{"formula": "CuAlTe2", "sg": "R3m", "xc": "DFT-r2SCAN", "density [g/cm^3]": 5.211, "average distance from each atom to its closest neighbor [Å]": 2.570, "a [Å]": 4.283, "lattice parameter c [Å]": 20.80, "average distance from the Al site to its 4 nearest neighbors [Å]": 2.681, "observed": "CuAlTe2 (chalcopyrite, I-42d): density = 5.5 g/cm³"}
{"formula": "Cu2ScAlCl8", "sg": "C2", "xc": "DFT-r2SCAN", "density [g/cm^3]": 2.579, "average distance from each atom to its closest neighbor [Å]": 2.234, "a [Å]": 7.785, "lattice parameter b [Å]": 10.23, "lattice parameter c [Å]": 7.804, "β (conventional cell) [degrees]": 90.16}
{"formula": "VP", "sg": "I41md", "xc": "DFT-r2SCAN", "density [g/cm^3]": 5.163, "average distance from each atom to its closest neighbor [Å]": 2.376, "a [Å]": 3.154, "lattice parameter c [Å]": 10.59, "average distance from the V site to its 6 nearest neighbors [Å]": 2.388, "observed": "VP (P63/mmc): density = 5 g/cm³ (X-ray)"}
{"formula": "FeCoB", "sg": "Ima2", "xc": "DFT-r2SCAN", "density [g/cm^3]": 7.858, "average distance from each atom to its closest neighbor [Å]": 2.127, "a [Å]": 4.169, "lattice parameter b [Å]": 5.046, "lattice parameter c [Å]": 5.046, "mean separation ⟨d⟩ between iron and its 15 closest neighbors [Å]": 2.476}